First-principles data

| formula | method | remark | formation energy when neutral (from bcc W and solid Se) [eV] | formation energy of the neutral defect under W-rich conditions [eV] | formation energy of the neutral defect under Se-rich conditions [eV] |
|---|---|---|---|---|---|
| W_Se adjacent to V_Se in the same Se plane, free-standing 2H-WSe2 single layer | rev-vdW-DF2 | not checked against measurements | 7.84 | 6.35 | 9.32 |